Calculated properties

[WC] orthorhombic PbCu₂O₃ in Cmmm, constrained to the CaCu₂O₃ lattice: electronic density of states near the Fermi level (within about 0.2 eV) = 0.371 states/eV per atom
[GLLB-SC] tetragonal KNbO₃ in P4mm, biaxially strained by +2% in the (110) plane, cell otherwise fixed (remark: doubtful): effective mass of electrons = 0.58 m₀
[PBEsol] orthorhombic La₈Ga₆AlTl in Fmm2: lattice parameter a = 8.459 angstrom, lattice parameter b = 9.038 angstrom, length of lattice vector c = 22.94 angstrom, ρ = 6.670 g/cm³, average nearest-neighbor distance ⟨dNN⟩ = 2.907 angstrom
[r2SCAN+rVV10] trigonal NbSnS₃Se in P3m1, constrained to the NbPtS₃Se lattice: average nearest-neighbor distance ⟨dNN⟩ = 2.520 angstrom, average Sn-site bond length (6 nearest neighbors) = 2.520 angstrom
[HISS+SOC] hexagonal Hf₆P₂As in P6̄2m: V/N = 18.1 Å³ per atom
[MGGAC] FeRh4CuGa2 in P4/mmm: magnetic moment per atom = 0.62 μ_B/atom
[PBEsol] CrTe2 in Pnnm, -0.5% biaxial strain in the (001) plane (remark: not the ground state): V/N = 23.0 Å³ per atom
[r²SCAN] SrFe2Se4 in I4/m, +2.4% biaxial strain in the (001) plane, other dimensions held (remark: doubtful): elastic strain energy = 5.282 meV per atom, average in-plane stress (tensile positive) = 1.433 GPa
[SevenNet-0 (machine-learned potential)] monoclinic CuCoP₂O₇ in C2: softest optical mode frequency at q = 0 (negative if unstable) = 50.51 1/cm
[EAM (force field)] monoclinic Ag₂CoAu₉ in C2/m: V/N = 16.4 Å³ per atom
[r2SCAN+D3(BJ)+SOC] Zr6SiAs2 in P-62m, on the lattice of Zr6SiSb2: calculated electronic band gap = 0.00 eV
[r2SCAN+D3(BJ)] C20Br14N4 in P-1, at 3 GPa: effective mass of electrons = 1.50 m₀
[vdW-DF-C09] monoclinic In₂Ga₂SSe₃ in Pm, (001) biaxial strain, ε = -1.2%: calculated minimum direct band gap = 1.013 eV
[MACE-MPA-0 (machine-learned potential)] HfCrPt6 in P4/mmm: formation energy per atom = -0.67 eV/atom
[MEAM (force field)] triclinic Pt₇Ni₄ in P1̄, (010) biaxial strain, ε = -2%: V/N = 13.4 Å³ per atom
[PBEsol+SOC] cubic MnZn₁₂ in Im3̄: magnetic moment per atom = 0.20 μ_B/atom